First-principles data

Calculations on Ta2W2S5Se3 in Cm (+1.5% biaxial strain in the (100) plane) with RPBE yield a density of states within about 0.4 eV of the Fermi level of 0.396 states/eV per atom.
With DFT (r2SCAN), we obtain for Ta5TiC6 in C2/m (+3% biaxial strain in the (001) plane, other dimensions held) a density of states within about 0.4 eV of the Fermi level of 0.325 states/eV per atom, an energy relative to the unstrained cell of 44.65 meV/atom and a mean in-plane stress, positive in tension of 20.49 GPa.
With DFT-PBE, we obtain for TaSi3C4 in P3m1 (-0.8% uniaxial strain along [11-20]) a density of states within about 0.4 eV of the Fermi level of 0.152 states/eV per atom.
Calculations on ZrTa₇C₈ in P2/m (at 2.5 GPa) with DFT-PBEsol yield a density of states within about 0.4 eV of the Fermi level of 0.309 states/eV per atom.
When MnPt3 (Cu3Au type, Pm-3m) is measured, the ordered moment is 3.6 μB (for Mn, 77 K, neutron diffraction and magnetization). With DFT-PBEsol, we obtain for L12 MnPt3 in Pm-3m (spins alternating (111) planes) a density of states within about 0.4 eV of the Fermi level of 0.999 states/eV per atom, a largest spin moment on one atom of 3.507 μB and an energy relative to the ferromagnetic start of 183.8 meV per Mn atom.
Experiment gives FeGe (hexagonal, P6/mmm) an ordered moment of 1.67 μB (for Fe, 4.2 K). With DFT-PBEsol, we obtain for hexagonal FeGe in P6/mmm (spins alternating (0001) planes) a density of states within about 0.4 eV of the Fermi level of 0.772 states/eV per atom, a largest spin moment on one atom of 1.385 μB and an energy relative to the ferromagnetic start of -9.63 meV per Fe atom.
Calculations on C₅Si₇ in P3m1 (+3.6% shear strain between [1-100] and [0001]) with DFT-PBE yield a density of states within about 0.4 eV of the Fermi level of 0.168 states/eV per atom, an energy relative to the unstrained cell of 4.636 meV/atom and a shear stress of 3.399 GPa.
Calculations on VP₂O₇ in P2₁/c (-1.6% biaxial strain in the (001) plane) with DFT-PBEsol (remark: doubtful) yield a density of states within about 0.4 eV of the Fermi level of 0.312 states/eV per atom and a spin polarisation near the Fermi level of 99.64 %.
Calculations on PdNiGe₂ in P2₁/c (+1.5% biaxial strain in the (001) plane) with DFT-PBE yield a density of states within about 0.4 eV of the Fermi level of 0.352 states/eV per atom, an energy relative to the unstrained cell of 3.166 meV/atom and a mean in-plane stress, positive in tension of 2.107 GPa.
With DFT (LDA), we obtain for Hf₃Zr₃AlPb in R3̄ a density of states within about 0.4 eV of the Fermi level of 1.161 states/eV per atom.
With DFT-PBE, we obtain for LiMo₂O₄ in Fd3̄m a density of states within about 0.4 eV of the Fermi level of 0.474 states/eV per atom.
With DFT-PBEsol, we obtain for CsFe₂SiAs in I4mm (no spin) (remark: doubtful) a density of states within about 0.4 eV of the Fermi level of 1.049 states/eV per atom and an energy relative to the ferromagnetic start of 78.26 meV per Fe atom.
Calculations on AuVO₂ in R3̄m (spins ferromagnetic) with LDA (VWN) yield a density of states within about 0.4 eV of the Fermi level of 0.564 states/eV per atom, a spin polarisation near the Fermi level of 38.61 % and a largest spin moment on one atom of 0.763 μB.
Calculations on NiMoAl10 in P312 (-0.5% biaxial strain in the (0001) plane) with AM05 yield a density of states within about 0.4 eV of the Fermi level of 0.488 states/eV per atom, an energy relative to the unstrained cell of 0.480 meV/atom and a mean in-plane stress, positive in tension of -1.099 GPa.
Calculations on Mg10TlPb in C2 with DFT (LDA) yield a density of states within about 0.4 eV of the Fermi level of 0.417 states/eV per atom.
Calculations on RuTiV₂O₈ in Imm2 with r²SCAN+D3(BJ)-ATM yield a density of states within about 0.4 eV of the Fermi level of 0.292 states/eV per atom.
Calculations on WGeSi in Ibam (+1.2% uniaxial strain along [010]) with DFT-PBEsol yield a density of states within about 0.4 eV of the Fermi level of 0.197 states/eV per atom, an energy relative to the unstrained cell of 2.536 meV/atom and a uniaxial stress, positive in tension of 4.892 GPa.
Calculations on TiNbTa₂Si₈ in C222 with DFT (r2SCAN) yield a density of states within about 0.4 eV of the Fermi level of 0.295 states/eV per atom.
Calculations on Co₃Pd in Imm2 (spins alternating (100) planes) with DFT (LDA) yield a density of states within about 0.4 eV of the Fermi level of 2.072 states/eV per atom and a largest spin moment on one atom of 1.504 μB.
With DFT-PBE, we obtain for NaMg₁₄Nb in P6̄m2 (-1.5% biaxial strain in the (11-20) plane) a density of states within about 0.4 eV of the Fermi level of 0.518 states/eV per atom.
With DFT-PBEsol, we obtain for Ta₂InSnS₄ in P6̄m2 a density of states within about 0.4 eV of the Fermi level of 0.341 states/eV per atom.
With SCAN, we obtain for IrPt₃Ni₄Si₈ in Pm (-0.8% uniaxial strain along [100]) a density of states within about 0.4 eV of the Fermi level of 0.251 states/eV per atom.
With revPBE, we obtain for Ba₂LaFe₃O₉ in P3̄m1 a density of states within about 0.4 eV of the Fermi level of 0.292 states/eV per atom, a spin polarisation near the Fermi level of -39.14 % and a largest spin moment on one atom of 2.853 μB.
Calculations on TiNb₂N₃ in C2/m with DFT-PBEsol yield a density of states within about 0.4 eV of the Fermi level of 0.436 states/eV per atom, a shear modulus (Hill average) of 162.0 GPa and a Young's modulus (Hill average) of 416.3 GPa.